Al at the Σ5 (310)[001] symmetric tilt grain boundary in bcc Mo, most stable site, one solute atom per 0.78 nm²
functional: DFT (r2SCAN)
solute-to-nearest-Mo distance for the Al solute: 2.58 Å
Bader partial charge of the Al impurity atom: 1.11 e
Voronoi cell volume of the Al solute: 16.5 Å3

baddeleyite-type HfO2, Ir(i) defect, M_tot = 1 μ_B at q = 0, M_tot = 0 μ_B at q = -1, metastable state at q = 0
functional: hybrid DFT (HSE06)
remark: one charge is never the lowest (negative U)
offset ΔQ of the potential energy curve minima for charge states 0 and -1: 2.83 amu^½ Å
largest atomic displacement between the 0 and -1 charge states: 0.16 Å